Calculated properties

crystal, space group, theory, remark, result
Cs2Pm2US6, C2/m, r2SCAN+rVV10, 4f levels left out, computed lowest direct bandgap 0.94 eV; computed electronic band gap E_g with SOC included 0.86 eV
SrVO6P, "P21/c, no. 14", GW (G0W0@r2SCAN), -, computed lowest direct bandgap 5.18 eV; renormalisation factor Z at the valence-band maximum 0.76; Z_CBM 0.73; computed electronic band gap E_g with SOC included 5.08 eV; computed smallest same-k valence-to-conduction gap with SOC 5.18 eV
Al2PbSe2S2, "Cccm, no. 66", r2SCAN+rVV10, -, computed lowest direct bandgap 2.65 eV; computed electronic band gap E_g with SOC included 2.06 eV
Ta2ThO7, "C2/m, no. 12", GW (G0W0@r2SCAN), -, computed lowest direct bandgap 4.59 eV; renormalisation factor Z at the valence-band maximum 0.77; Z_CBM 0.81; computed electronic band gap E_g with SOC included 4.57 eV; computed smallest same-k valence-to-conduction gap with SOC 4.57 eV
EuLiK2I6, "Fm-3m, no. 225", hybrid DFT (HSE06), -, computed lowest direct bandgap 0.44 eV
RbTlB2F8, "R-3m, no. 166", hybrid DFT (HSE06), -, computed lowest direct bandgap 7.63 eV; computed electronic band gap E_g with SOC included 6.80 eV; computed smallest same-k valence-to-conduction gap with SOC 7.32 eV
Li2SeO4·H2O, "P21, no. 4", hybrid DFT (HSE06), -, computed lowest direct bandgap 6.44 eV; computed electronic band gap E_g with SOC included 6.44 eV
Sr2Pd3O8, C2/m, DFT (r2SCAN), -, computed lowest direct bandgap 1.22 eV
Li3GdB2O6, "P21/c, no. 14", DFT (r2SCAN), -, computed lowest direct bandgap 4.86 eV
GaKGeSe3, "Cmcm, no. 63", r2SCAN+rVV10, -, computed lowest direct bandgap 0.97 eV
PaSr2Rb3O6, "C2/m, no. 12", DFT (r2SCAN), -, computed lowest direct bandgap 3.91 eV; computed electronic band gap E_g with SOC included 3.56 eV
CrNa2Cl4, "P21/c, no. 14", hybrid DFT (HSE06), -, computed lowest direct bandgap 3.48 eV